Crystal & Space group & System & Theory & Remark & Result \\
\hline
AlMe2Cl on H-terminated Ge(100)-(2×1) with one H per dimer atom & - & molecularly adsorbed at 0.78 per nm² & rev-vdW-DF2//r²SCAN+rVV10 & not checked against measurements & adsorption energy relative to ½ [AlMe2Cl]2 0.04 eV \\
(0001) surface of AlN with three fluorine atoms for every four outermost aluminum atoms & - & Cl atom (in AlCl2; bonded to Al, and to Al of the surface) of reacted AlCl3 (split into AlCl2 (on Al and F) and Cl (on Al)), areal coverage of 1.00 per square nanometer & r²SCAN ΔSCF on r²SCAN+rVV10 geometries & its lab check passed, but had no case like this; the slab has an unscreened polarization field; the slab's own field lowers the top's lines by roughly 0.55 eV against the substrate's; other products may be lower & binding energy E$_b$ of the chlorine 2p3/2 level with respect to the vacuum level of the surface without adsorbates (calibrated to one measured line) 206.35 eV \\
CH$_3$C(C)CH* on N-precovered Ru(0001), 3.9 N nm⁻² & - & supercell area of 1.02 nm² & optB88-vdW//rev-vdW-DF2 & the same calculation in rev-vdW-DF2 missed its lab check on clean surfaces; the layer rearranges into a higher form than its reference, and a lower one may exist; the search may have missed a lower arrangement of the layer & E$_{form}$ using CH$_4$ gas and H$_2$ gas as references 3.67 eV; coverage-induced change in adsorption energy from the clean surface (positive if weaker) 0.65 eV \\
low-density non-crystalline InGaZnO$_4$ (mass density 5.24 g/cm³) & - & Zn atom (bonded to 4 O; 2.45 Å from the defect) at an O vacancy holding two H (charge +2; as one H on metal and a hydroxyl; the missing O was bonded to 2 Ga and 1 Zn; nearest metals Ga at 1.8 Å, Zn at 2.0 Å, Ga at 2.7 Å, Zn at 3.1 Å and Zn at 3.6 Å) & r²SCAN & such values missed their lab check; a learned potential made the glass & QCC C_Q for Zn-67 -31.6 MHz; quadrupolar asymmetry parameter η$_Q$ 0.25 \\
gas-phase formation of IrClF5 and AlCl2F from IrF6 and AlCl3 via ligand exchange & - & - & ωB97M-V//ωB97X-D3(BJ) & - & κ$_{Eckart}$ (highest TS, 100 °C) 1; κ$_{Eckart}$ (highest TS, 200 °C) 1; κ$_{Eckart}$ (highest TS, 300 °C) 1; κ$_{Eckart}$ (highest TS, 400 °C) 1 \\
a-In-Ga-Zn-O (In:Ga:Zn = 3:1:1) containing an O_i defect & - & charge 0, as a peroxide ion, with O bonded to Ga at 1.89 Å, In at 2.23 Å, and O bonded to Zn at 2.03 Å, In at 2.24 Å & r²SCAN & a learned potential made the glass & d_O–O 1.470 Å; wavenumber of the highest harmonic normal mode of the defect in a frozen host 906 cm^-1; mean Bader atomic charge Q$_B$ of the specified O atoms -0.71 e \\
SiHCl$_3$(a) → SiCl$_3$(a) + H(a) on the Ni(111) facet & - & - & harmonic transition-state theory on RPBE//rev-vdW-DF2 & the path may rise further; it probably has a faster way to split; only an estimate, as no saddle converged; further bonds break past the saddle & log10 of the backward rate constant in site⁻¹ s⁻¹ at 300 °C and unit coverages 4.9; log10 of the reactive sticking probability at 300 °C -6.2 \\
N$_2$H$_4$ adsorbate on a hydroxylated monoclinic ZrO$_2$(-111) surface with a bridging OH coverage of 4.5 per nm² & - & molecularly adsorbed at 0.75 per nm² & r²SCAN+rVV10 & - & net Bader charge of the adsorbate 0.05 e; ΔE$_{vac}$ on adsorption -0.42 eV \\
Os & P6$_3$/mmc, hexagonal & self-supporting film (orientation (0001), thickness 0.43 nm), at 300 K, for charge transport in the [1-100] direction in a slab of 2 atomic planes & RPBE on rescaled r²SCAN geometries & not checked against measurements & G$_{ball}$/W 9.06 G₀/nm; ballistic conductance per unit cross-sectional area 1.61 ×10¹⁵ S/m²; ballistic conductance per unit area normalised by its bulk value 1.44; relative conductivity σ/σ$_{bulk}$ (constant-τ approximation, same τ for both) 1.05 \\
pristine (0001) facet of Co & - & ordered monolayer of the phosphonic acid C8H19O3P (R-PO(OH)2 → RPO3* + H2, R = octyl), molecules packed at 3.17 per nm², 1 to a cell & r²SCAN+rVV10 on rev-vdW-DF2 geometries & this kind of calculation missed its lab check; such changes were mostly too negative & work function shift ΔΦ on coating -1.18 eV \\
B-substituted wurtzite GaN (25% cation-site substitution) & - & zero external stress, random alloy modelled by one Ga$_{36}$B$_{12}$N$_{48}$ SQS & r²SCAN & not checked against measurements & lattice parameter a 3.025 Å; cell length c 4.975 Å \\
Cl-covered W(110) (0.9 Cl atoms per nm² on the terrace) & - & etch step *WOCl + *Cl → WOCl2(g) (the W is an adatom, and takes Cl from the terrace), 1.13 nm² supercell & r²SCAN+rVV10 & not checked against measurements; a higher saddle may lie on the way; a lower path may exist; the open-shell product is less sure & effective barrier including desorption, defined as the largest rise from any state to a later state 6.39 eV \\
MgO & Fm-3m, cubic & Cl interstitial & r²SCAN with HSE06 band edges & a lower state may be missing & E$_{ZPL}$ (hole capture, initial charge -1) 4.36 eV; lattice relaxation energy for hole capture by the -1 charge state 2.07 eV; mean energy of the phonons coupled to hole capture by a centre of charge -1 38 meV; lower bound on the HR factor for hole capture at charge -1 55.0; classical hole capture barrier from the configuration coordinate diagram (initial charge -1) 0.64 eV; emission linewidth at 300 K for hole capture by the -1 charge state 0.83 eV \\
pristine (100) surface of TiN & - & reaction MoOF4 → MoF4* + O*, surface cell area 1.16 nm² & r²SCAN+rVV10 & - & d$_{TS}$(Mo–O) of the bond cleaved in the reaction 2.55 Å; lower bound on the magnitude of the imaginary vibrational frequency at the transition state 117 cm^-1 \\
(Al, Nb):HfO$_2$, antipolar orthorhombic Pbca, Al/(all cations) = 3.12%, Nb/(all cations) = 3.12% & - & zero external stress, random alloy modelled by one Hf$_{30}$AlNbO$_{64}$ SQS & LDA & not checked against measurements & theoretical band gap E$_g$ (counting any defect levels) 3.2 eV \\
single O atom inserted into amorphous W$_4$N & - & mean over cells, most stable site half filled in equilibrium with ideal triplet O2 gas & PBEsol on rescaled r²SCAN geometries & not checked against measurements; the glass itself settled at a site, which makes this unsure; a most stable site has a host atom moved to another place, and a lower one may have been missed; a learned potential made the glass & log₁₀(P$_{gas}$/1 bar) at T = 25 °C -85.3; log₁₀(P$_{gas}$/1 bar) at T = 100 °C -66.1; log₁₀(P$_{gas}$/1 bar) at T = 400 °C -32.4 \\